Calculated properties

Al diffusion along the coincidence interface of Cu(111) with Ti(0001), commensurate 4:3 supercell, rotated 30°, with Ti strained -0.6%/-0.6%
functional: PBEsol
remark: the same calculation in r2SCAN missed its lab check; an idealized interface; may depend on the cell's width
energy difference between the Al interstitial or interstitialcy and the most stable state of Al there: 1.73 eV